Simulation summary

DFT-LDA run on ordered Sc0.25In0.5Al0.25N (space group I-4) (remark: without LO-TO splitting) finished: highest optical phonon frequency at Γ = 667 1/cm